Simulation summary

TiGe (space group P63mc), using the SnGe cell parameters / MACE-MPA-0 (machine-learned potential) / stiffness matrix element C11 34.84 GPa / stiffness matrix element C12 24.05 GPa / stiffness matrix element C13 38.54 GPa / stiffness matrix element C33 -24.48 GPa / stiffness matrix element C44 7.94 GPa
LaLuO3 (space group P3m1) / GGA-PBE (remark: doubtful: the cell is unstable against strain in DFT) / stiffness matrix element C11 205.4 GPa / stiffness matrix element C12 141.2 GPa / stiffness matrix element C13 77.26 GPa / stiffness matrix element C33 141.6 GPa / stiffness matrix element C44 62.25 GPa
SnSSe (space group P3m1), on the lattice of GeSSe / PBE+D3(BJ) (remark: doubtful) / stiffness matrix element C11 184.0 GPa
SnCdO2 (space group P4mm) / rVV10 (remark: doubtful: the cell is unstable against strain in DFT) / stiffness matrix element C11 41.68 GPa / stiffness matrix element C12 57.90 GPa / stiffness matrix element C13 17.84 GPa / stiffness matrix element C33 27.93 GPa / stiffness matrix element C44 -13.89 GPa
LiBeBi (space group P4/nmm) / WC (remark: doubtful) / stiffness matrix element C11 123.3 GPa / stiffness matrix element C12 3.44 GPa / stiffness matrix element C13 19.37 GPa / stiffness matrix element C33 52.03 GPa / stiffness matrix element C44 -14.68 GPa
RuPt2Ni3Si6 (space group P4mm) / SevenNet-l3i5 (machine-learned potential) (remark: doubtful: it relaxed to a cell whose proportions differ from the given one's by over 8%) / stiffness matrix element C11 160.4 GPa / stiffness matrix element C12 178.9 GPa / stiffness matrix element C13 82.09 GPa / stiffness matrix element C33 173.9 GPa / stiffness matrix element C44 40.55 GPa
LiBS2 (space group P3m1) / SevenNet-l3i5 (machine-learned potential) / stiffness matrix element C11 64.83 GPa / stiffness matrix element C12 91.32 GPa / stiffness matrix element C13 20.88 GPa / stiffness matrix element C33 138.2 GPa / stiffness matrix element C44 15.70 GPa
AgI (space group Pm-3m) / GGA-PBE (remark: doubtful: the cell is unstable against strain in DFT) / stiffness matrix element C11 69.14 GPa / stiffness matrix element C12 14.74 GPa / stiffness matrix element C44 -18.90 GPa
ordered K0.5Rb0.5O4I (space group R-3m) / MACE-MPA-0 (machine-learned potential) / stiffness matrix element C11 5.30 GPa / stiffness matrix element C12 0.71 GPa / stiffness matrix element C13 3.26 GPa / stiffness matrix element C33 29.80 GPa / stiffness matrix element C44 -2.69 GPa
GeC3 (space group P-6m2) / PBE+D3(BJ) (remark: doubtful) / stiffness matrix element C11 370.6 GPa / stiffness matrix element C12 368.9 GPa / stiffness matrix element C13 -2.30 GPa / stiffness matrix element C33 25.34 GPa / stiffness matrix element C44 -0.25 GPa
Co6FeNi7 (space group P4/mmm) / MEAM (force field) / stiffness matrix element C11 101.9 GPa / stiffness matrix element C12 257.0 GPa / stiffness matrix element C13 170.2 GPa / stiffness matrix element C33 276.1 GPa / stiffness matrix element C44 109.3 GPa
Ni (space group Im-3m) / LDA (remark: doubtful: the cell is unstable against strain in DFT) / stiffness matrix element C11 196.3 GPa / stiffness matrix element C12 246.8 GPa / stiffness matrix element C44 172.9 GPa
NaGaF4 (space group R-3m) / LDA (remark: doubtful: the cell is unstable against strain in DFT) / stiffness matrix element C11 123.2 GPa / stiffness matrix element C12 127.3 GPa / stiffness matrix element C13 60.39 GPa / stiffness matrix element C33 124.2 GPa / stiffness matrix element C44 52.51 GPa
NbSiC2 (space group P3m1) / MACE-MPA-0 (machine-learned potential) / stiffness matrix element C11 240.7 GPa / stiffness matrix element C12 108.0 GPa / stiffness matrix element C13 98.29 GPa / stiffness matrix element C33 265.4 GPa / stiffness matrix element C44 -8.10 GPa
NaAg2BiS4 (space group I-42m) / SevenNet-l3i5 (machine-learned potential) / stiffness matrix element C11 37.61 GPa / stiffness matrix element C12 44.61 GPa / stiffness matrix element C13 32.61 GPa / stiffness matrix element C33 30.86 GPa / stiffness matrix element C44 9.44 GPa
AgMgAuSn (space group F-43m) / PET-MAD-S 1.6 (machine-learned potential) / stiffness matrix element C11 55.27 GPa / stiffness matrix element C12 76.93 GPa / stiffness matrix element C44 8.33 GPa
RuPdGe (space group P4/nmm) / MACE-MPA-0 (machine-learned potential) / stiffness matrix element C11 158.8 GPa / stiffness matrix element C12 106.8 GPa / stiffness matrix element C13 109.2 GPa / stiffness matrix element C33 235.7 GPa / stiffness matrix element C44 -20.03 GPa
TiV2 (space group Fd-3m) / PET-OMat-S (machine-learned potential) / stiffness matrix element C11 111.8 GPa / stiffness matrix element C12 130.5 GPa / stiffness matrix element C44 -0.14 GPa
GaBi (space group Pm-3m) / MACE-MPA-0 (machine-learned potential) (remark: doubtful: the cell is unstable against strain in DFT) / stiffness matrix element C11 49.70 GPa / stiffness matrix element C12 54.45 GPa / stiffness matrix element C44 13.07 GPa
SnWS5 (space group I4mm) / PET-OMAD-S (machine-learned potential) / stiffness matrix element C11 6.52 GPa / stiffness matrix element C12 75.70 GPa / stiffness matrix element C13 4.82 GPa / stiffness matrix element C33 7.38 GPa / stiffness matrix element C44 1.35 GPa
ordered Mg0.5Zn0.5Se0.5Te0.5 (space group R3m) / PET-OMAD-S (machine-learned potential) / stiffness matrix element C11 65.35 GPa / stiffness matrix element C12 62.10 GPa / stiffness matrix element C13 40.33 GPa / stiffness matrix element C33 95.03 GPa / stiffness matrix element C44 18.49 GPa
TiMoSi (space group F-43m) / MACE-MPA-0 (machine-learned potential) / stiffness matrix element C11 140.3 GPa / stiffness matrix element C12 126.9 GPa / stiffness matrix element C44 -33.94 GPa
Mo (space group Fm-3m) / LAK (remark: doubtful: the cell is unstable against strain in DFT) / stiffness matrix element C11 29.65 GPa / stiffness matrix element C12 325.7 GPa / stiffness matrix element C44 -102.2 GPa
La2Ge (space group P63/mmc) / SevenNet-0 (machine-learned potential) / stiffness matrix element C11 48.85 GPa / stiffness matrix element C12 56.23 GPa / stiffness matrix element C13 40.58 GPa / stiffness matrix element C33 62.53 GPa / stiffness matrix element C44 6.36 GPa
TiVCSn (space group P3m1) / PET-OMat-S (machine-learned potential) / stiffness matrix element C11 125.7 GPa / stiffness matrix element C12 84.24 GPa / stiffness matrix element C13 63.85 GPa / stiffness matrix element C33 224.4 GPa / stiffness matrix element C44 -60.44 GPa
Sn3Si5C4 (space group P3m1) / PET-OMat-S (machine-learned potential) / stiffness matrix element C11 160.4 GPa / stiffness matrix element C12 60.67 GPa / stiffness matrix element C13 46.57 GPa / stiffness matrix element C33 112.7 GPa / stiffness matrix element C44 -95.09 GPa
ordered In0.5Ga0.5N (space group R-3m) / rev-vdW-DF2 / stiffness matrix element C11 223.3 GPa / stiffness matrix element C12 224.9 GPa / stiffness matrix element C13 83.97 GPa / stiffness matrix element C33 378.7 GPa / stiffness matrix element C44 97.53 GPa
Pd2Co7Sn3 (space group P3m1) / PET-OMat-S (machine-learned potential) / stiffness matrix element C11 217.6 GPa / stiffness matrix element C12 135.9 GPa / stiffness matrix element C13 103.6 GPa / stiffness matrix element C33 227.0 GPa / stiffness matrix element C44 18.12 GPa
Ir2Pd2AlAs (space group P4mm) / PET-MAD-S 1.6 (machine-learned potential) / stiffness matrix element C11 231.0 GPa / stiffness matrix element C12 114.9 GPa / stiffness matrix element C13 134.7 GPa / stiffness matrix element C33 307.9 GPa / stiffness matrix element C44 -5.66 GPa
alpha-Mg3Sb2, using the Mg3Bi2 cell parameters / GGA-PBE (remark: doubtful) / stiffness matrix element C11 57.08 GPa / stiffness matrix element C12 25.81 GPa / stiffness matrix element C13 12.56 GPa / stiffness matrix element C33 60.40 GPa / stiffness matrix element C44 5.93 GPa
Li2PbSi (space group P63/mmc) / MACE-MPA-0 (machine-learned potential) (remark: doubtful: the cell is unstable against strain in DFT) / stiffness matrix element C11 31.34 GPa / stiffness matrix element C12 73.93 GPa / stiffness matrix element C13 8.52 GPa / stiffness matrix element C33 56.07 GPa / stiffness matrix element C44 3.51 GPa
RhAgCuAl (space group F-43m) / SevenNet-0 (machine-learned potential) / stiffness matrix element C11 136.3 GPa / stiffness matrix element C12 152.8 GPa / stiffness matrix element C44 26.08 GPa